Computed values

At the rev-vdW-DF2//r2SCAN+rVV10 level, the reaction O-H* + Zr(NMe2)4 → O-Zr(NMe2)3* + HNMe2 (Zr(NMe2)4 = tetrakis(dimethylamido)zirconium) at a full inhibitor layer of bis(dimethylamino)dimethylsilane (bound by SiMe2(NMe2)2 + H* → SiC4H12N* + C2H7N; 2.1 per nm²) on amorphous SiO2 film surface with an areal OH density of 4.1/nm² (cell footprint 1.45 nm²) (remark: not checked against measurements; one patch of a glass that a learned potential made; the slab has a lower form) shows a transition-state energy (relative to the separated reactants) of 0.04 eV, an activation barrier (from the adsorbed state) of 0.68 eV, a reaction energy (from the separated reactants to the adsorbed products) of -0.92 eV and a reaction energy (from the separated reactants to the separated products) of -0.59 eV. At the DFT-PBEsol level, GaAs (gallium arsenide) in #216 (under equibiaxial tensile strain in the (100) plane, relaxed along the normal) shows a mean in-plane true stress (at 0.8% biaxial strain) of 0.89 GPa, a mean in-plane true stress (at 2% biaxial strain) of 2.12 GPa, a mean in-plane true stress (at 4% biaxial strain) of 3.93 GPa, a mean in-plane true stress (at 6% biaxial strain) of 5.48 GPa, a mean in-plane true stress (at 8% biaxial strain) of 6.77 GPa and a mean in-plane true stress (at 10% biaxial strain) of 7.82 GPa.